DFT results

According to DFT-PBEsol, Pd2AuSn2 (C2/m) has a density of states within about 0.4 eV of the Fermi energy of 0.304 states/eV per atom.

According to DFT (LDA), Mg3Pd6Ag2Au (C2/m) has a density of states within about 0.4 eV of the Fermi energy of 0.409 states/eV per atom.

According to HISS, MoZrHfN3 (P6_3mc) has a density of states within about 0.4 eV of the Fermi energy of 0.396 states/eV per atom.

At the DFT (r2SCAN) level, AgC2Se2O6F6 (P-1) shows a density of states within about 0.4 eV of the Fermi energy of 0.155 states/eV per atom.

According to DFT (r2SCAN), HfTi2C3 (P-3m1) has a density of states within about 0.4 eV of the Fermi energy of 0.126 states/eV per atom.

According to DFT (LDA), WVN2 (P-6) has a density of states within about 0.4 eV of the Fermi energy of 0.465 states/eV per atom.

According to AM05, Cu2Au2Ag (C2/c) has a density of states within about 0.4 eV of the Fermi energy of 0.278 states/eV per atom.

According to AM05+U, Zn2CdSn3O6 (P3m1) has a density of states within about 0.4 eV of the Fermi energy of 0.177 states/eV per atom.

At the MS0 level, Au3SiF7 (Cm) (cell parameters taken from Ag3SiF7) shows a density of states within about 0.4 eV of the Fermi energy of 0.221 states/eV per atom.

At the hybrid DFT (HSE06) level, FePt2Ni2 (C2/m) shows a density of states within about 0.4 eV of the Fermi energy of 0.410 states/eV per atom, a spin polarization near the Fermi level of -16.28 % and a max. atomic spin moment m_s of 3.378 μB.

According to DFT-PBEsol, ZrTiV10 (C2/m) has a density of states within about 0.4 eV of the Fermi energy of 1.628 states/eV per atom, a G_VRH of 23.56 GPa, a polycrystalline Young's modulus (Hill) of 67.49 GPa, a maximum phonon frequency at Γ (simulation cell) of 265.8 cm-1, a ν_H of 0.433 and an aggregate compressional wave velocity V_P of 5.552 km/s.

At the vdW-DF level, ZnAu2Sr2Si5 (Amm2) shows a density of states within about 0.4 eV of the Fermi energy of 0.350 states/eV per atom.